DFT results

* N_O point defect close to the interface of amorphous HfO2 on amorphous InGa3Zn2O8, distance to interface 1 = 1.1 Å, in a-HfO2, Hf coordination number 3: HSE (remark: one site in one model) total spin magnetisation in charge state +3 0.00 Bohr magnetons, distance from the N atom to its nearest bonded neighbor, O, in the +3 charge state 1.424 Å, IAO charge of the N atom, charge state +3 -0.25 e
* P replacing one Si atom near the interface of the HfO2/Si(001) stack after H addition, distance from interface 1 8.5 Å, within Si, upper (001) face adjoining HfO2: HSE (remark: one site in one model; the passivant doesn't stay bonded at the defect) total spin magnetisation in charge state +2 0.00 Bohr magnetons
* one H atom on free-standing monolayer h-BN with a single B vacancy whose 3 rim atoms are replaced by O, at the transition state for passing through: rev-vdW-DF2 on r2SCAN+rVV10 geometries net spin moment 1 Bohr magnetons
* one Si atom on free-standing graphene with a four-atom hole (one C and its three neighbours), at the point of landing: HSE06-D3(BJ) on r2SCAN+rVV10 geometries (remark: bonds of the sheet break open; the spin state depends on the k-mesh) net spin moment 2 Bohr magnetons
* near-interface O interstitial in the o-Hf0.5Zr0.5O2(100)/a-Al2O3 stack, 4.7 Å into the orthorhombic Hf0.5Zr0.5O2 from interface 2, bonded to 1 Hf + 2 Zr at charge 0, bonded to 2 Hf + 2 Zr at charge -2: HSE (remark: one site in one model; the defect moves or rebonds away from this site; its depth differs with its charge) total spin magnetisation in charge state -2 0.00 Bohr magnetons, distance from the O atom to its nearest bonded neighbor, Hf, in the -2 charge state 2.135 Å, IAO charge of the O atom, charge state -2 -0.80 e
* one molecule of NO on freestanding holey graphene with one carbon hexagon removed and the 6 C atoms bordering the hole exchanged for N, at the vdW adsorption minimum: RPBE-D3(0) on r2SCAN+rVV10 geometries (remark: the spin state depends on the k-mesh) net spin moment 0.51 Bohr magnetons
* one S atom on a free-standing trigonal-prismatic (1H) WSe2 monolayer with one missing Se in each face at the closest possible spacing, permeation TS: RPBE-D3(0) on r2SCAN+rVV10 geometries (remark: bonds of the sheet break open) net spin moment 2 Bohr magnetons
* missing oxygen atom near the interface of o-HfO2(100) on a-Al2O3, distance to interface 2 = 5.1 Å, in a-Al2O3, Al coordination number 3: HSE (remark: one site in one model) total spin magnetisation in charge state +2 0.00 Bohr magnetons, smallest Al-Al interatomic distance across the vacant site (charge state +2) 3.31 Å
* one O atom on free-standing graphene with a divacancy whose 4 rim atoms each carry one H, sitting at the deepest site available to it: RPBE-D3(0) on r2SCAN+rVV10 geometries (remark: a lower state that displaces an atom of the sheet isn't counted) net spin moment 1.96 Bohr magnetons
* P_Si + H near the HfO2/SiO2/Si0.75Ge0.25(001) interface, Si0.75Ge0.25 pseudomorphically strained to Si, 7.3 Å inside Si0.75Ge0.25 from interface 1, the top Si0.75Ge0.25 (001) surface capped by SiO2: HSE (remark: one site in one model) total spin magnetisation in charge state +1 1 Bohr magnetons, largest Hirshfeld-projected spin on any one atom, an P atom, charge state +1 0.33 Bohr magnetons
* V_O–2H complex near the interface of a-HfO2 on a-SiO2, a-SiO2 side of interface 1, d = 0.8 Å: HSE (remark: one site in one model) total spin magnetisation in charge state +1 1 Bohr magnetons, largest Hirshfeld-projected spin on any one atom, an Hf atom, charge state +1 0.35 Bohr magnetons
* H interstitial near the SiO2/4H-SiC(11-20) interface, 0.1 Å deep in the amorphous SiO2 measured from interface #1, number of bonds: 1 to C for charge +1 e, 2 to Si for charge -1 e: HSE (remark: one site in one model) total spin magnetisation in charge state 0 1 Bohr magnetons, distance from the H atom to its nearest bonded neighbor, C, in the 0 charge state 1.091 Å, IAO charge of the H atom, charge state 0 0.22 e, largest Hirshfeld-projected spin on any one atom, an Si atom, charge state 0 0.65 Bohr magnetons
* Ga_Si defect near the interface of SiO2 with the polar faces of Al0.25Ga0.75N, 2.3 Å inside a-SiO2, from interface 1, the metal face (0001) of Al0.25Ga0.75N against SiO2, at a 4-fold O-coordinated site: HSE (remark: one site in one model) total spin magnetisation in charge state +1 0.00 Bohr magnetons, distance from the Ga atom to its nearest bonded neighbor, O, in the +1 charge state 1.749 Å, IAO charge of the Ga atom, charge state +1 1.24 e
* interstitial O near the interface of Hf0.5Zr0.5O2/SiO2 on Si(001), 0.9 Å into the amorphous SiO2 from interface 1, the upper (001) face of Si against SiO2, bonded to 2 Si at charge +1, bonded to 2 Si at charge -2: HSE (remark: one site in one model; its rebonding leaves an atom further out short of a bond; the defect moves or rebonds away from this site) total spin magnetisation in charge state -1 1 Bohr magnetons, distance from the O atom to its nearest bonded neighbor, Si, in the -1 charge state 1.613 Å, IAO charge of the O atom, charge state -1 -0.92 e, largest Hirshfeld-projected spin on any one atom, an Si atom, charge state -1 0.42 Bohr magnetons
* In-site vacancy near the interface of Al2O3 atop In-terminated InP(001), interface 1, upper (001) surface of InP, cation-terminated, adjoining Al2O3: site 6.5 Å within InP, bonded to 4 P: HSE (remark: one site in one model; the defect moves or rebonds away from this site) total spin magnetisation in charge state 0 1 Bohr magnetons, smallest P-P interatomic distance across the vacant site (charge state 0) 2.25 Å, largest Hirshfeld-projected spin on any one atom, an In atom, charge state 0 0.25 Bohr magnetons
* O vacancy with added H near the amorphous ZrO2/amorphous Al2O3 interface, a-Al2O3 side of interface 1, d = 1.9 Å: HSE (remark: one site in one model; the passivant doesn't stay bonded at the defect) total spin magnetisation in charge state +2 1 Bohr magnetons, distance from the H atom to its nearest bonded neighbor, O, in the +2 charge state 0.977 Å, IAO charge of the H atom, charge state +2 0.41 e, largest Hirshfeld-projected spin on any one atom, an Al atom, charge state +2 0.35 Bohr magnetons
* V_O–2H complex near the HfO2/Ge(001) interface, 0.4 Å inside the amorphous HfO2 layer from interface 1, the top (001) Ge face: HSE (remark: one site in one model) total spin magnetisation in charge state 0 0.00 Bohr magnetons
* H interstitial near the interfaces of a HfO2/SiO2/Si(001) gate stack, 4.8 Å into amorphous HfO2 from interface 2 = first SiO2/HfO2 boundary, +1 state bonded to 1 O, -1 state bonded to 3 Hf: HSE (remark: one site in one model) total spin magnetisation in charge state +1 0.00 Bohr magnetons, distance from the H atom to its nearest bonded neighbor, O, in the +1 charge state 0.979 Å, IAO charge of the H atom, charge state +1 0.38 e
* O vacancy near the interface of SiO2 on Si3N4 (model 2), distance to interface 1 = 1.3 Å, in a-SiO2, Si coordination number 2: HSE (remark: one site in one model) total spin magnetisation in charge state 0 0.00 Bohr magnetons, smallest Si-Si interatomic distance across the vacant site (charge state 0) 2.58 Å
* V_N near the Si3N4/Al0.25Ga0.75N interface on the polar faces of Al0.25Ga0.75N, 1.4 Å into the Al0.25Ga0.75N from interface 1, the metal face, (0001), of Al0.25Ga0.75N against Si3N4, site bonded to 4 Ga: HSE (remark: one site in one model) total spin magnetisation in charge state +2 1 Bohr magnetons, smallest Ga-Ga interatomic distance across the vacant site (charge state +2) 3.37 Å, largest Hirshfeld-projected spin on any one atom, an Ga atom, charge state +2 0.15 Bohr magnetons
* interstitial-type C defect near the boundary of non-crystalline Al2O3 on non-crystalline InGaZn4O7, 1.3 Å into the amorphous Al2O3 from interface 2, bonded to 2 O + 1 Zn at charge +2, bonded to 1 Al + 1 In + 2 O at charge 0: HSE (remark: one site in one model; its depth differs with its charge) total spin magnetisation in charge state +2 0.00 Bohr magnetons, distance from the C atom to its nearest bonded neighbor, O, in the +2 charge state 1.270 Å, IAO charge of the C atom, charge state +2 0.11 e
* one N atom on free-standing monolayer h-BN with a single B vacancy whose 3 rim atoms are replaced by O, at its deepest site: rev-vdW-DF2 on r2SCAN+rVV10 geometries (remark: bonds of the sheet break open; a lower state that displaces an atom of the sheet isn't counted) net spin moment 1 Bohr magnetons
* In_Hf point defect close to the interface of amorphous HfO2 on amorphous InGaZn4O7, distance to interface 1 = 2.6 Å, in a-HfO2, O coordination number 7: HSE (remark: one site in one model) total spin magnetisation in charge state +1 0.00 Bohr magnetons, distance from the In atom to its nearest bonded neighbor, O, in the +1 charge state 2.100 Å, IAO charge of the In atom, charge state +1 1.19 e
* Al-substituted Ge dangling-bond site (two Ge and one O back-bonds) near the GeO2/Ge(001) interface, Ge side of interface 1, d = 0.8 Å: HSE (remark: one site in one model; the defect moves or rebonds away from this site) total spin magnetisation in charge state -1 1 Bohr magnetons, distance from the Al atom to its nearest bonded neighbor, O, in the -1 charge state 1.701 Å, IAO charge of the Al atom, charge state -1 0.94 e, largest Hirshfeld-projected spin on any one atom, an Ge atom, charge state -1 0.11 Bohr magnetons
* interstitial hydrogen near the interface between SiO2 and Ge(001), 1.0 Å deep in the amorphous SiO2 measured from interface #2, number of bonds: 1 to O for charge +1 e, 1 to Ge for charge -1 e: HSE (remark: one site in one model; its rebonding leaves an atom further out short of a bond; its depth differs with its charge) total spin magnetisation in charge state -1 0.00 Bohr magnetons, distance from the H atom to its nearest bonded neighbor, Ge, in the -1 charge state 1.556 Å, IAO charge of the H atom, charge state -1 -0.09 e
* interstitial-type O defect near the boundary of non-crystalline SiO2 on non-crystalline InGaZnO4, 5.7 Å from interface 1 on the amorphous InGaZnO4 side, bonds to 1 In, 1 O, 1 Zn in charge state +2 and to 2 Ga, 1 In, 1 Zn in charge state -2: HSE (remark: one site in one model; the defect moves or rebonds away from this site; its depth differs with its charge) total spin magnetisation in charge state -2 0.00 Bohr magnetons, distance from the O atom to its nearest bonded neighbor, Ga, in the -2 charge state 1.910 Å, IAO charge of the O atom, charge state -2 -0.88 e
* an extra Ag atom in amorphous SiOₓ with x = 1.5, charge 0, mean over cells: r²SCAN (remark: the glass is a bond-switching model; charge or spin leaves the guest in some cells) total spin moment at the initial state (IS) of the hop 1 Bohr magnetons, NN distance of Ag (initial state, IS, of the migration path) 2.46 Å, initial-state strain energy of the glass matrix for migration 1.10 eV
* Ga_Hf point defect close to the interface of amorphous HfO2 on amorphous In3GaZn2O8, distance to interface 1 = 1.4 Å, in a-HfO2, O coordination number 6: HSE (remark: one site in one model) total spin magnetisation in charge state 0 1 Bohr magnetons, distance from the Ga atom to its nearest bonded neighbor, O, in the 0 charge state 1.869 Å, IAO charge of the Ga atom, charge state 0 1.06 e, largest Hirshfeld-projected spin on any one atom, an O atom, charge state 0 0.85 Bohr magnetons
* single N atom with free-standing graphene containing one Stone-Wales defect, sitting at the deepest site available to it: RPBE-D3(0) on r2SCAN+rVV10 geometries (remark: bonds of the sheet break open; new bonds form within the sheet) net spin moment 1 Bohr magnetons